DFT results

compound  space group  system  theory  total magnetic moment per atom [μB per atom]  observed
BiMn2SbO6  Cm  -  vdW-DF  0.80  -
TiVO3  R3c  -  HSE06  0.20  -
Fe-Co-Pt-Ni compound FeCoPt3Ni3  P-4m2  -  LDA  0.97  -
cubic calcium ruthenium trioxide  Pm-3m  -  PBE  0.40  -
Mn-Ni-Pd compound Mn2NiPd  P4/mmm  -  r2SCAN  0.00  -
Sr3Mn2O8  R-3m  on the lattice of Ba3Mn2O8  HSE06  0.31  -
calcite-type chromium borate  -  -  HSE03  0.60  -
BaIn2V4O12 (barium indium vanadium oxide)  I-4  -  r2SCAN  0.00  -
rhombohedral lanthanum ferrite  R-3c  FM spin arrangement  WC  0.66  LaFeO3 (orthorhombic perovskite, Pnma): saturation moment per atom 0.0088 μB (single crystal, in a saturating field, weak ferromagnetic moment of canted antiferromagnet)
Eu-Ni-Sn compound Eu2Ni2Sn  P4/mbm  -  PBE+U  2.83  -
manganese selenide  R-3m  biaxially strained by -0.75% in the (0001) plane  PBEsol  0.00  -
Pb2HfRuO6 (lead hafnium ruthenium oxide)  P4/mmm  -  AM05  0.16  -
Fe2Pt3PdNi2  Pmm2  -2.4% uniaxial strain along [001]  LDA  1.12  -
Ir-Co compound IrCo5  Amm2  pressure: 3 GPa  PBE  1.36  -
RbMnTe2  I-4m2  -1.5% biaxial strain in the (001) plane  LDA  1.00  -
Ca2VSi2O8  P4bm  -  r2SCAN  0.08  -
Tl2Mn2O3  P43212  -  r2SCAN  0.00  -
Fe2CoNiB2 (iron cobalt nickel boride)  Pma2  -  PBE  0.85  -
Rb4FeSbCl12  P4/mmm  -  LDA  0.27  -
manganese sulfide  R-3m  biaxially strained by +3.6% in the (0001) plane  LDA  0.00  -
SrMn3Sn4O12 (strontium manganese tin oxide)  Im-3  -  r2SCAN  0.25  -
MgAg2NiF7 (magnesium silver nickel fluoride)  Imma  -  r2SCAN  0.00  -
Zr2Mo2InTe8  Imm2  +1% biaxial strain in the (001) plane  PBEsol  0.00  -
MnZnOS  P3m1  -  LDA+U  1.25  -